* strontium fluoride [P4/nmm]: HSE06 calculated band gap 8.73 eV
* NiAl3SiN5 [P-42m]: r2SCAN calculated band gap 0.45 eV
* molybdenum digermanide [Fddd]: r2SCAN calculated band gap 0.00 eV [measured: MoGe2 (phase not stated): band gap = 0 eV (metallic, no gap)]
* V3In2Sn5 [Fmm2]: r2SCAN calculated band gap 0.00 eV